Ba2 I1 Pt1 (P2_1/m) was studied in HSE06, where its cell volume per atom equals 37.4 Å³/atom.
Cd2 Ge1 Sb4 Si1 (I-4) was studied in HSE03+SOC, where its calculated minimum direct energy gap equals 0.147 eV.